Computed values

Within r²SCAN, a neutral Pb vacancy (site 5 of 5) in Pb5CdSe3Te3 in Pmm2 (24-atom cell, from the pure elements) is found to have a formation energy of 2.0 eV. Within GGA-PBEsol, Ti₃Pt₂NiSi₃ in P3m1 is found to have a hole effective mass mh* harmonically averaged over directions of 1.856 m_e, an isotropic shear modulus μ (Hill approximation) of 78.88 GPa, a modulus of elasticity (Hill average) of 205.7 GPa, an elastic stiffness constant C11 of 286.5 GPa and an elastic stiffness constant C12 of 124.1 GPa.